Computed values

PBE0-D3(BJ)//ωB97X-D3(BJ) run on gas-phase dissociative ionization e⁻ + HfCl2(OEt) → HfCl(OEt)⁺ + Cl + 2 e⁻ (remark: not checked against measurements) finished: thermochemical threshold at 0 K = 11.82 eV
CCSD(T)//ωB97X-D3(BJ) run on SnHBr2⁺ + Br + 2e⁻ channel in electron ionization of gaseous SnHBr3 (remark: not checked against measurements) finished: thermochemical threshold at 0 K = 11.10 eV
r²SCAN-D4//ωB97X-D3(BJ) run on gas-phase dissociative ionization e⁻ + SnEtCl2 → SnCl2⁺ + C2H5 + 2 e⁻ (remark: not checked against measurements) finished: thermochemical threshold at 0 K = 10.63 eV
PBE0-D3(BJ)//ωB97X-D3(BJ) run on the gas-phase dissociative electron attachment e⁻ + C2H3F → CHF=CH + H⁻, parent molecule: fluoroethylene (remark: not checked against measurements) finished: thermochemical threshold at 0 K = 4.18 eV